First-principles data

crystal & functional & shortest bond from adsorbate B to surface Rh [Å] & shortest bond from adsorbate H to surface Rh [Å] & B-H bond length within the adsorbate [Å] \\
\hline
BH₃ adsorbed on the Rh(111) surface & rev-vdW-DF2 & 2.11 & 1.80 & 1.32 \\